{"compound": "Hg3CdTe4", "space_group": "Pmn21", "method": "r²SCAN+rVV10", "ratio of bulk modulus to shear modulus": 3.34, "longitudinal wave velocity [km/s]": 2.85, "transverse sound velocity [km/s]": 1.32, "average elastic wave velocity v_m [km/s]": 1.48, "Θ_D [K]": 135, "κ_min [W m-1 K-1]": 0.29}
{"compound": "Gd₄Al₄O₁₁", "space_group": "Pm", "method": "r²SCAN", "ratio of bulk modulus to shear modulus": 1.62, "longitudinal wave velocity [km/s]": 6.72, "transverse sound velocity [km/s]": 3.91, "average elastic wave velocity v_m [km/s]": 4.34, "Θ_D [K]": 584, "κ_min [W m-1 K-1]": 1.7}
{"compound": "BaCu₂In₅", "space_group": "Immm", "method": "r²SCAN", "remark": "metallic, and in good metals electrons carry most of the heat", "ratio of bulk modulus to shear modulus": 1.76, "longitudinal wave velocity [km/s]": 3.62, "transverse sound velocity [km/s]": 2.06, "average elastic wave velocity v_m [km/s]": 2.29, "Θ_D [K]": 237, "κ_min [W m-1 K-1]": 0.52}
{"compound": "Ca₃PtIn₃Si₂", "space_group": "P6̄2m", "method": "r²SCAN", "remark": "metallic, and in good metals electrons carry most of the heat", "ratio of bulk modulus to shear modulus": 1.51, "longitudinal wave velocity [km/s]": 4.71, "transverse sound velocity [km/s]": 2.79, "average elastic wave velocity v_m [km/s]": 3.09, "Θ_D [K]": 326, "κ_min [W m-1 K-1]": 0.72}
{"compound": "Gd₃Ni₂", "space_group": "C2/m", "method": "r²SCAN", "remark": "metallic, and in good metals electrons carry most of the heat", "ratio of bulk modulus to shear modulus": 2.92, "longitudinal wave velocity [km/s]": 3.11, "transverse sound velocity [km/s]": 1.51, "average elastic wave velocity v_m [km/s]": 1.69, "Θ_D [K]": 177, "κ_min [W m-1 K-1]": 0.42}
{"compound": "BaY2MgO5", "space_group": "Immm", "method": "r²SCAN", "ratio of bulk modulus to shear modulus": 1.70, "longitudinal wave velocity [km/s]": 6.60, "transverse sound velocity [km/s]": 3.79, "average elastic wave velocity v_m [km/s]": 4.21, "Θ_D [K]": 524, "κ_min [W m-1 K-1]": 1.4}
{"compound": "RuGa₃", "space_group": "P4₂/mnm", "method": "r²SCAN", "ratio of bulk modulus to shear modulus": 1.73, "longitudinal wave velocity [km/s]": 5.44, "transverse sound velocity [km/s]": 3.11, "average elastic wave velocity v_m [km/s]": 3.46, "Θ_D [K]": 396, "κ_min [W m-1 K-1]": 0.96}
{"compound": "TiTaWIr", "space_group": "F4̄3m", "method": "r²SCAN", "remark": "metallic, and in good metals electrons carry most of the heat", "ratio of bulk modulus to shear modulus": 2.06, "longitudinal wave velocity [km/s]": 5.14, "transverse sound velocity [km/s]": 2.79, "average elastic wave velocity v_m [km/s]": 3.11, "Θ_D [K]": 369, "κ_min [W m-1 K-1]": 0.95}
{"compound": "Sr₃Ni₂Sb₄", "space_group": "C2/m", "method": "r²SCAN+rVV10", "remark": "metallic, and in good metals electrons carry most of the heat", "ratio of bulk modulus to shear modulus": 1.86, "longitudinal wave velocity [km/s]": 3.91, "transverse sound velocity [km/s]": 2.19, "average elastic wave velocity v_m [km/s]": 2.44, "Θ_D [K]": 241, "κ_min [W m-1 K-1]": 0.51}
{"compound": "C₂₄H₂₆Cl₂N₄O₁₂", "space_group": "P2/c", "method": "r²SCAN+rVV10", "ratio of bulk modulus to shear modulus": 2.46, "longitudinal wave velocity [km/s]": 4.44, "transverse sound velocity [km/s]": 2.28, "average elastic wave velocity v_m [km/s]": 2.56, "Θ_D [K]": 360, "κ_min [W m-1 K-1]": 1.1}
{"compound": "Mn₁₁Pd₂₁", "space_group": "P4/mmm", "method": "r²SCAN", "remark": "metallic, and in good metals electrons carry most of the heat", "ratio of bulk modulus to shear modulus": 2.55, "longitudinal wave velocity [km/s]": 4.83, "transverse sound velocity [km/s]": 2.45, "average elastic wave velocity v_m [km/s]": 2.75, "Θ_D [K]": 333, "κ_min [W m-1 K-1]": 0.90}
{"compound": "Y₁₀Sn₃As₃", "space_group": "P6̄2m", "method": "r²SCAN", "remark": "metallic, and in good metals electrons carry most of the heat", "ratio of bulk modulus to shear modulus": 1.53, "longitudinal wave velocity [km/s]": 4.79, "transverse sound velocity [km/s]": 2.83, "average elastic wave velocity v_m [km/s]": 3.13, "Θ_D [K]": 313, "κ_min [W m-1 K-1]": 0.66}
{"compound": "CoZn₂", "space_group": "Cmcm", "method": "r²SCAN", "remark": "metallic, and in good metals electrons carry most of the heat", "ratio of bulk modulus to shear modulus": 2.53, "longitudinal wave velocity [km/s]": 4.92, "transverse sound velocity [km/s]": 2.50, "average elastic wave velocity v_m [km/s]": 2.81, "Θ_D [K]": 361, "κ_min [W m-1 K-1]": 1.0}
{"compound": "Ti₂AsSe₆", "space_group": "C2/m", "method": "r²SCAN+rVV10", "remark": "metallic, and in good metals electrons carry most of the heat", "ratio of bulk modulus to shear modulus": 2.15, "longitudinal wave velocity [km/s]": 3.31, "transverse sound velocity [km/s]": 1.77, "average elastic wave velocity v_m [km/s]": 1.98, "Θ_D [K]": 207, "κ_min [W m-1 K-1]": 0.47}
{"compound": "Fe₂Ni₆Cu", "space_group": "C2/m", "method": "r²SCAN", "remark": "metallic, and in good metals electrons carry most of the heat", "ratio of bulk modulus to shear modulus": 2.29, "longitudinal wave velocity [km/s]": 6.01, "transverse sound velocity [km/s]": 3.16, "average elastic wave velocity v_m [km/s]": 3.53, "Θ_D [K]": 474, "κ_min [W m-1 K-1]": 1.4}
{"compound": "LaMgNiAl", "space_group": "Amm2", "method": "r²SCAN", "remark": "metallic, and in good metals electrons carry most of the heat", "ratio of bulk modulus to shear modulus": 1.76, "longitudinal wave velocity [km/s]": 4.78, "transverse sound velocity [km/s]": 2.72, "average elastic wave velocity v_m [km/s]": 3.02, "Θ_D [K]": 329, "κ_min [W m-1 K-1]": 0.76}